Simulation summary

Silver on the titanium site in tetragonal SrTiO₃ (charge -1, spin 1, about C1 symmetry, nucleus: Ag with 6 O at 2.07 to 2.09 Å, part of the defect and with the most spin) was studied in PBEsol on HSE06 geometries (remark: transition-metal guests' couplings missed their lab check; some of the distortion may be the host's own; the orbital term is left out, and may be large), where its b(¹⁰⁷Ag) (A∥ = a + 2b) equals 0.30 MHz.

Within HSE06 on r²SCAN geometries, an O atom (bonded to 2 In and 1 Ga; to 3 In and 1 Ga without the defect; 3.02 Å from the defect) at an O vacancy holding one H (charge -1; as H on metal; the missing O was bonded to 4 In; nearest metals In at 1.9 Å, In at 2.1 Å, In at 2.4 Å, In at 2.9 Å and Ga at 3.5 Å) in amorphous multicomponent oxide with In, Ga and Zn cations in a mole ratio of 3:2:1 (remark: such values missed their lab check; a learned potential made the glass; it may ionize in a larger cell; metals trap two of the electrons, and in HSE06 such forms are almost never as stable as charge +1) is found to have an oxygen-17 quadrupolar coupling C_Q of 2.91 MHz.

Within r²SCAN-D4//ωB97X-D3(BJ), the gas-phase insertion reaction of SiF₂ with WOF₄ giving WO(SiF₃)F₃ (remark: the same calculation in ωB97M-V missed its lab check on transition metals' reaction enthalpies) is found to have an enthalpy change of the reaction at 298 K of -150.6 kJ/mol.

An F atom (in F2S; bonded to S; one of 2 alike) of reacted SF4 (split into F2S (on Ge) and 2 × F (on Ge)) on clean Ge(100)-p(2×2) with buckled dimers (adsorption density 0.78 nm⁻²) was studied in PBEsol ΔSCF on r²SCAN+rVV10 geometries (remark: its lab check passed, but had no case like this; other products may be lower; less sure, as electrons probably drifted into a level that the hole pulls down), where its BE(F 1s) relative to E_vac of the surface prior to adsorption (single-line experimental calibration) equals 690.77 eV.

AlP (F-43m) with C on 1.56% of the Al sites (3.8×10²⁰ cm⁻³) (periodic array of neutral dopants, at the undoped r2SCAN lattice, no spin-orbit coupling) was studied in LAK on r²SCAN geometries (remark: not checked against measurements), where its calculated mean in-gap impurity-band position ⟨EIB⟩ − E_VBM (majority spin) equals 1.76 eV, its calculated lower edge of the majority-spin in-gap impurity band relative to the VBM equals 1.52 eV, its calculated top of the spin-up (majority) in-gap impurity band, referenced to the valence band top equals 1.82 eV, its proportion of majority-spin in-gap impurity band states occupied by electrons equals 97 %, its C-projected weight of the in-gap impurity band (majority spin) equals 23 % and its contribution of the atoms neighboring C to the majority-spin in-gap impurity band equals 42 %.

iPrOH adsorbed on hydroxylated bixbyite In2O3(111), with 3.4 bridging OH per nm² (0.56 intact molecules per nm²) was studied in r²SCAN+rVV10, where its shortest O(adsorbate)-In(surface) bond length equals 2.28 Å, its shortest H···O hydrogen-bond distance in O-H···O, adsorbate as donor equals 1.55 Å, its maximum adsorption-induced O–H bond length change equals 0.055 Å and its maximum adsorption-induced C–O bond length change equals 0.010 Å.

Within PBEsol ΔSCF on HSE06 geometries, a Si atom (bonded to 1 H at 1.78 Å and 4 C at 1.89 to 1.95 Å; bonded to the added H; 6.8 Å into the 4H-SiC from the interface) at interstitial H (charge -1; 6.8 Å into the 4H-SiC from the interface) in a stack of nitrided SiO₂ on the (11-20) face of 4H-SiC (remark: atoms' shifts narrowly missed their lab check; one small model of the interface; the frozen core made Si's shifts 12% too large in test molecules) is found to have a ΔEB(Si 2p) relative to the same atom in the defect-free system of -0.53 eV, a Si 2p core-level shift in the initial-state approximation, with respect to the same atom in the absence of the defect of -0.47 eV and a final-state contribution to the Si 2p core-level shift relative to the same atom without the defect of -0.06 eV.

Within binary-encounter-Bethe (BEB) theory on G0W0 levels//ωB97X-D3(BJ), gaseous SH(NEtMe) (name: (ethylmethylamido)hydridosulfur) (remark: not checked against measurements) is found to have an electron energy at the ionization cross section maximum of 71 eV.

An oxygen-site vacancy in tetragonal SnO (net spin moment: 0 μB for charge +2, 1 μB for charge +1) was studied in r²SCAN (remark: one charge is never the lowest (negative U); from an extrapolated curve; such values missed their lab check), where its reorganization energy in charge state +1, from the optimized geometry of charge state +2 equals 0.54 eV and its Huang–Rhys S of the final charge state +1 after a vertical transition at the geometry of charge state +2 equals 28.

Within vdW-DF2, MeOH adsorbed on bare TiC(100) (coverage 0.82 per nm², intact) (remark: the same calculation in r2SCAN+rVV10 missed its lab check) is found to have an adsorbate binding energy Eb (more negative = stronger binding) of -0.67 eV.

Within rev-vdW-DF2, Zr(CH3)2Cp2 adsorbed on Al-terminated D023-ZrAl3(110) is found to have a shortest adsorbate-to-substrate C–Al bond distance of 2.12 Å, a longest Zr-C bond length in the adsorbate of 2.55 Å, an intra-adsorbate Zr–H bond length of 2.30 Å and a r_max(C–C), adsorbate-internal bonds of 1.43 Å.

Within r²SCAN, a defect pair of an oxygen-site vacancy and a hafnium-site vacancy in monoclinic HfO₂ in P2₁/c (O site, CN = 3 (Hf), d_avg = 2.08 Å, M = 0 μB (q = -2), 1 μB (q = -3), metastable at q = -3) (remark: the host also self-traps holes; such energies were too low in their lab check) is found to have a vertical luminescence energy for valence-band hole capture, initial defect charge -3 of 3.01 eV.

OH⁻-mediated Si–Ge bond breaking with N(CH₃)₄⁺ participation in the SiGe model compound SiH(OH)₂-GeH₃ in water (3 additional explicit water molecules, 1 M preassociated etchant, associative pathway) was studied in B3LYP-D4/C-PCM (remark: this method missed its lab check; ωB97M-V's barriers for Ge and SiGe are far above those from measured etch rates), where its Gibbs energy change at 25 °C on going from the structure at the foot of the ωB97M-V barrier to the one at its top equals 51.8 kJ/mol.

Chlorine on the oxygen site in m-ZrO₂ (O site, CN = 3 (Zr), d_avg = 2.09 Å, M = 0 μB (q = +3), 1 μB (q = +2), metastable at q = +2) was studied in DD-r²SCAN (remark: it has rearranged away from the named sites; the same atoms are lower as another defect; one charge is never the lowest (negative U); one vibration describes it poorly; such values missed their lab check), where its effective phonon frequency ħΩ for charge state +3 in the +3/+2 configuration coordinate diagram equals 41 meV, its Huang–Rhys S of the final charge state +2 after a vertical transition at the geometry of charge state +3 equals 120, its effective phonon frequency ħΩ for charge state +2 in the +3/+2 configuration coordinate diagram equals 29 meV and its PL FWHM (0 K, electron capture, initial charge +3) equals 0.81 eV.

Within BEEF-vdW on rev-vdW-DF2 geometries, an ordered monolayer of the alcohol C12H26O (R-OH → RO* + H*, R = dodecyl, H* on a surface anion) on bare rutile GeO2(110) (3.74 molecules per nm², 2 per cell) (remark: this kind of calculation missed its lab check; sensitive to the slab's thickness; such changes were mostly too negative; protons moved, so the layer isn't quite the equation's product) is found to have a work function shift relative to the uncoated surface, from the vacuum potential step in the absence of band bending of -2.25 eV.

the gas-phase ligand exchange Al(CH3)2Cl + SiH(CH3)3 → AlH(CH3)2 + SiCl(CH3)3 was studied in ωB97X-D3(BJ), where its R_Al–Cl (reacting bond in reactant 1) equals 2.11 Å, its BO_Mayer(Al–Cl) of the reacting bond in reactant 1 equals 1.14, its Hirshfeld stockholder charge of the first reactant's aluminum atom equals 0.58 e, its R_Si–H (reacting bond in reactant 2) equals 1.49 Å, its Mayer bond order of the reacting Si-H bond in the second reactant equals 0.94 and its Hirshfeld charge on Si in the second reactant equals 0.36 e.

Within GGA-PBEsol, calcium diffusing interstitially in θ-Al₂O₃ in C2/m (path: the lowest for long-range travel along one line, charge +2) (remark: not checked against measurements) is found to have a lowest eigenvalue of the saddle-point elastic dipole tensor relative to the orientation-averaged ground state (positive for lattice expansion) of -10.5 eV, a middle principal value of the elastic dipole difference between the transition state and the orientational average of the ground state, positive for expansion of 0.6 eV and a ΔP_max, largest principal elastic dipole of the transition state after subtracting the orientation-averaged ground-state dipole (positive for dilatation of the crystal) of 17.6 eV.

Within harmonic transition-state theory on r²SCAN+rVV10//rev-vdW-DF2, the reaction H2O* → OH* + H* on Ru(0001) precovered with 11.8 F per nm² (1.02 nm² cell) (remark: the same calculation in rev-vdW-DF2 missed its lab check on clean surfaces' barriers; the barrier may be too high, as the path starts above the reactants' lowest state) is found to have a 200 °C forward rate constant, log10(k/s⁻¹) of -11.9, a 300 °C forward rate constant, log10(k/s⁻¹) of -7.5, a 400 °C forward rate constant, log10(k/s⁻¹) of -4.4, a lg(k_rev/s⁻¹) at 300 °C, site-normalised, unit coverages of 4.8 and a log10 γ (reaction probability per gas-phase collision with the surface, no blocking by the layer, 300 °C) of -11.3.

A surface N atom (bonded to 3 Si; 2.0 Å below the adsorbate-free surface's top heavy atom) beside reacted BCl3 (split into BCl2 (on N) and Cl (on Si)) on bare β-Si₃N₄ (10-10) surface (adsorption density 0.76 nm⁻²) was studied in PBEsol ΔSCF on r²SCAN+rVV10 geometries (remark: its lab check passed, but had no case like this; other products may be lower), where its BE(N 1s) relative to E_vac of the surface prior to adsorption (single-line experimental calibration) equals 403.62 eV and its EB(N 1s) − EB(substrate N 1s) equals -0.04 eV.

NaCl-type Al₀.₇₅Sc₀.₂₅N with 4.17% Mg and 4.17% Hf substitution on the cation sublattice (no applied stress, one SQS realization with cell contents Al₃₂Sc₁₂Hf₂Mg₂N₄₈) was studied in GGA-PBEsol (remark: the same calculation in HSE06 missed its lab check), where its calculated band gap (counting any defect levels) equals 1.48 eV.

Within GGA-PBEsol, aluminum cluster (n = 5) on a bare TaC(100) substrate (adsorption only, no surface reaction) (remark: the same calculation in r2SCAN+rVV10 missed its lab check; a larger cell may hold a lower, longer shape) is found to have an energy of the non-flat (heaped or upright) geometry referenced to the flat-lying geometry of 0.03 eV.

the gas-phase protolysis Ga(CH3)3 + CH3CH2OH → Ga(CH3CH2O)(CH3)2 + CH4 was studied in PW6B95-D3(BJ)//ωB97X-D3(BJ) (remark: the same calculation in ωB97M-V missed its lab check on activation energies), where its enthalpic barrier at 298 K from infinitely separated reactants along the singlet reaction path equals 32.1 kJ/mol.

The etch step (*O)3Si(OH) + HF(g) + NH3(g) → (*O)2SiF(OH) + *OH + NH3(g) (HF breaking the Si-O back bond, with NH3 as the proton's relay) on α-quartz SiO₂(10-10) with 7.6 vicinal silanols per 100 Å² (periodic slab with a lateral area of 1.31 nm²) was studied in rev-vdW-DF2//r²SCAN+rVV10 (remark: not checked against measurements; a proton is already shared or passed in the adsorbed state), where its E_coads (both molecules before reaction, negative when bound) equals -1.76 eV.

Hf on Al's site next to a vacancy of N in wurtzite AlN in P63mc (charge +1, spin 1/2, about Cs symmetry, nucleus: Al with 3 N at 1.88 to 1.91 Å, 3.01 Å from the atom with the most spin, mean of 2 alike) was studied in HSE (remark: the isotropic part lacks core polarization), where its smallest-magnitude principal component of A(²⁷Al) equals 129 MHz, its aluminum-27 A-tensor principal value ranked second by magnitude equals 130 MHz and its largest-magnitude principal value of the ²⁷Al hyperfine tensor equals 170 MHz.